At the r2SCAN level, Ba$_2$Sr$_3$Ge$_3$Si$_4$ (space group No. 189) shows a real part of the dielectric function at 633 nm of 10 and an absorptive part ε$_2$ of the complex permittivity for 633 nm light of 8.0. At the r2SCAN level, ZrFeP (space group No. 129) shows a fractional change in magnetic moment per fractional change in volume of 0.91 and a bulk modulus (K) of 165 GPa. According to r2SCAN, TbNiSi2 (space group Cmcm) has an avg. Im ε$_{inter}$ for λ from 800 to 2500 nm of 19. According to r²SCAN shifted to the HSE06 gap+SOC, Sc$_2$NiPdSb$_2$ (space group No. 6) has a static index of refraction (electronic only) of 4.06, an electronic dielectric constant of 16.5, a refractive index n (λ = 589 nm) of 4.63, an optical birefringence (λ → ∞) of 0.017, a birefringence at a wavelength of 589 nm of 0.055 and a direct absorption onset at α = 1 μm⁻¹ of 1.15 eV. At the r2SCAN level, Y$_2$NiSn$_2$ (space group No. 12) shows a magnetic moment per atom of 0.1 μB per atom. At the r²SCAN+U level, Na2CuRhF8 (space group C2/m) shows a theoretical VBM–CBM gap of 0.7 eV. According to r2SCAN, MgHfZn$_3$ (space group No. 63) has an electronic density of states N(E$_F$) with SO coupling of 0.47 per eV per atom and a cohesive energy per atom with spin-orbit coupling (SOC) of 2.63 eV atom⁻¹. According to r2SCAN, YSc$_2$AuC (space group No. 123) has an electronic density of states N(E$_F$) with SO coupling of 0.58 per eV per atom.